First-principles data

When interstitial Si near the interface of SiO2 on Si(001) (model 3) (interface 1, 5.4 Å deep in Si, 4 bonded Si neighbours when charged +2, 4 when charged -1) is calculated with r²SCAN (remark: one site in one model; shallow levels aren't counted; the defect moves or rebonds away from this site; its depth differs with its charge), the stable charge with the Fermi level at the VBM of Si is 2 e and the stable charge with the Fermi level at the CBM of Si is 0.00 e.
When the oxygen–nitrogen-vacancy complex in the vicinity of the Si(001)–Si2N2O interface (0.2 Å deep in Si, measured from interface 1) is calculated with r²SCAN (remark: one site in one model; shallow levels aren't counted), the stable charge with the Fermi level at the VBM of Si is 1 e and the stable charge with the Fermi level at the CBM of Si is 0.00 e.
When an N vacancy with added 2 H near the interface of Si3N4 on Si(001) (0.3 Å into the amorphous Si3N4 from interface 1) is calculated with HSE06 (remark: one site in one model; shallow levels aren't counted), the stable charge with the Fermi level at the VBM of Si is 1 e and the stable charge with the Fermi level at the CBM of Si is -1 e.
When an O vacancy near the interface of Hf0.5Zr0.5O2/SiO2 on the Si(001) substrate (0.1 Å into the amorphous Hf0.5Zr0.5O2 from interface 2, the first interface of SiO2 with Hf0.5Zr0.5O2, at a site bonded to 1 Si + 2 Zr) is calculated with r²SCAN (remark: one site in one model; shallow levels aren't counted; the defect moves or rebonds away from this site; includes a wider rearrangement of the stack; a lower state of another sort isn't counted; a lower structure may be missing), the stable charge with the Fermi level at the VBM of Si is 2 e and the stable charge with the Fermi level at the CBM of Si is 0.00 e.